DFT results

compound & space group & case & functional & remark & result & experimental value \\
\hline
InBAsSb & R3m & on the lattice of GaBAsSb & SCAN & - & density of states within about 0.2 eV of the Fermi energy 0.306 states/eV per atom; avg. Fermi velocity v_F 10.20 10⁵ m/s & - \\
orthorhombic PdPtSi₂ & Pmc2₁ & - & DFT (LDA) & - & density of states within about 0.2 eV of the Fermi energy 0.255 states/eV per atom & - \\
monoclinic Mg₃Ni₄Si₃ & Pm & at the lattice parameters of Ni₄Cd₃Si₃ & DFT-PBEsol & - & density of states within about 0.2 eV of the Fermi energy 0.283 states/eV per atom & - \\
LaScFe4 & F-43m & - & DFT-PBE & - & density of states within about 0.2 eV of the Fermi energy 1.100 states/eV per atom; degree of spin polarisation around E_F -24.21 %; maximum local spin moment 1.927 Bohr magnetons & - \\
VMoN2 & R-3m & - & DFT-PBE & doubtful & density of states within about 0.2 eV of the Fermi energy 0.848 states/eV per atom; avg. Fermi velocity v_F 3.932 10⁵ m/s & - \\
Cu2NCl & C2 & - & PBE+D4 & - & density of states within about 0.2 eV of the Fermi energy 0.424 states/eV per atom; avg. Fermi velocity v_F 3.622 10⁵ m/s & - \\
tetragonal BaCaO₆Ta₂ & I-42m & - & DFT-r2SCAN & - & density of states within about 0.2 eV of the Fermi energy 0.246 states/eV per atom & - \\
IrRhCu6 & P-6m2 & at 8 GPa & DFT-PBEsol & - & density of states within about 0.2 eV of the Fermi energy 0.871 states/eV per atom & - \\
orthorhombic B₂Fe₃Ni & Fmm2 & +2.4% shear deformation between [100] and [010] & DFT-PBEsol & - & density of states within about 0.2 eV of the Fermi energy 0.748 states/eV per atom; degree of spin polarisation around E_F -17.66 %; maximum local spin moment 1.970 Bohr magnetons; strain energy per atom 2.170 meV per atom; tangential stress 3.344 GPa & - \\
rhombohedral AuPd & R-3m & under biaxial strain of +0.75% in the (10-10) plane & DFT-PBEsol & - & density of states within about 0.2 eV of the Fermi energy 0.651 states/eV per atom; avg. Fermi velocity v_F 5.173 10⁵ m/s; strain energy per atom 1.259 meV per atom; mean in-plane stress σ_∥ (positive = tensile) 1.754 GPa & - \\
CrS₃Sb & - & atomically thin sheet, +2.4% in-plane biaxial strain & DFT-PBEsol & - & density of states within about 0.2 eV of the Fermi energy 0.500 states/eV per atom; degree of spin polarisation around E_F 94.62 %; maximum local spin moment 2.740 Bohr magnetons; strain energy per atom 4.774 meV per atom; avg. in-plane σ_2D (tension > 0) 1.390 N/m & - \\
ZrSnSe4 & C2/m & - & PBE+D3(BJ) & doubtful & density of states within about 0.2 eV of the Fermi energy 0.242 states/eV per atom & - \\
TiMo & Pm-3m & on the lattice of WMo & DFT (LDA) & - & density of states within about 0.2 eV of the Fermi energy 1.656 states/eV per atom; avg. Fermi velocity v_F 4.333 10⁵ m/s & - \\
ZrN & P63/mmc & on the lattice of NbN & DFT-PBE & - & density of states within about 0.2 eV of the Fermi energy 0.316 states/eV per atom; avg. Fermi velocity v_F 5.094 10⁵ m/s & - \\
trigonal CPbSiSn & P3m1 & - & optB88-vdW & - & density of states within about 0.2 eV of the Fermi energy 0.461 states/eV per atom & - \\
tetragonal Ge₃MoSi₃W₂ & I4mm & under biaxial strain of -1% in the (001) plane & WC & - & density of states within about 0.2 eV of the Fermi energy 0.185 states/eV per atom & - \\
In3O4Br & P4/mmm & at 4 GPa & DFT-PBEsol & doubtful & density of states within about 0.2 eV of the Fermi energy 0.100 states/eV per atom & - \\
MoSe2 & - & sheet & DFT-r2SCAN & - & density of states within about 0.2 eV of the Fermi energy 0.353 states/eV per atom & - \\
TiSnSe4 & - & sheet, on the lattice of HfSnSe4 & DFT (LDA) & doubtful & density of states within about 0.2 eV of the Fermi energy 0.259 states/eV per atom & - \\
MnTe & P63/mmc & +1.5% biaxial strain in the (11-20) plane, other dimensions held & DFT-PBEsol & - & density of states within about 0.2 eV of the Fermi energy 0.288 states/eV per atom; avg. Fermi velocity v_F 3.220 10⁵ m/s; maximum local spin moment 3.836 Bohr magnetons; strain energy per atom 2.434 meV per atom; mean in-plane stress σ_∥ (positive = tensile) 1.403 GPa & unstrained MnTe (NiAs type, P63/mmc): ordered moment 5 μB (for Mn) \\
monoclinic Ni₅Pd₃ & P2/m & - & DFT-PBEsol & - & density of states within about 0.2 eV of the Fermi energy 1.601 states/eV per atom; degree of spin polarisation around E_F -75.65 %; maximum local spin moment 0.772 Bohr magnetons & - \\
hcp Mo & - & - & revTPSS & - & density of states within about 0.2 eV of the Fermi energy 1.284 states/eV per atom; avg. Fermi velocity v_F 5.200 10⁵ m/s; structural energy difference ΔE relative to the bcc phase 460.8 meV per atom & - \\
hexagonal CW & - & - & DFT-PBE & - & density of states within about 0.2 eV of the Fermi energy 0.145 states/eV per atom; directionally averaged bare plasma frequency 3.122 eV; ħω_p,ab 3.145 eV; intraband plasma energy for polarisation parallel to the c axis 3.075 eV; ρ × λ (directional average) 26.85 10⁻¹⁶ Ω m²; basal-plane ρλ 25.52 10⁻¹⁶ Ω m² & - \\
cubic In₂LuY & Fm-3m & - & DFT-PBE & - & density of states within about 0.2 eV of the Fermi energy 0.605 states/eV per atom; avg. Fermi velocity v_F 4.367 10⁵ m/s & - \\
rhombohedral CuO₂Zn & R-3m & - & DFT-PBE & - & density of states within about 0.2 eV of the Fermi energy 0.548 states/eV per atom; avg. Fermi velocity v_F 2.348 10⁵ m/s; degree of spin polarisation around E_F -87.07 %; maximum local spin moment 0.586 Bohr magnetons & - \\
cubic AlIr₄Ti & F-43m & - & DFT-PBEsol & - & density of states within about 0.2 eV of the Fermi energy 0.821 states/eV per atom & - \\
orthorhombic Co₅Ru & Amm2 & under biaxial strain of +3% in the (100) plane & DFT-PBE & - & density of states within about 0.2 eV of the Fermi energy 1.104 states/eV per atom; degree of spin polarisation around E_F -16.67 %; maximum local spin moment 1.698 Bohr magnetons & - \\
rhombohedral CGeSSn & R3m & P = 4 GPa & DFT-PBE & - & density of states within about 0.2 eV of the Fermi energy 0.257 states/eV per atom & - \\
LaAl2Ge2 & P-3m1 & -1.5% biaxial strain in the (0001) plane & PBE+SOC & - & density of states within about 0.2 eV of the Fermi energy 0.378 states/eV per atom & - \\
cubic Cr & Im-3m & - & DFT (LDA) & - & density of states within about 0.2 eV of the Fermi energy 0.697 states/eV per atom; avg. Fermi velocity v_F 5.420 10⁵ m/s & - \\
cubic CoMoSi & F-43m & - & DFT-PBEsol & - & density of states within about 0.2 eV of the Fermi energy 1.331 states/eV per atom; avg. Fermi velocity v_F 1.855 10⁵ m/s; G_VRH 89.86 GPa; Hill Young's modulus E_H 237.7 GPa; elastic stiffness constant C11 342.6 GPa; elastic stiffness constant C12 163.8 GPa & - \\
Ta4AlGeC2 & P-6m2 & - & DFT-PBE & - & density of states within about 0.2 eV of the Fermi energy 0.342 states/eV per atom & - \\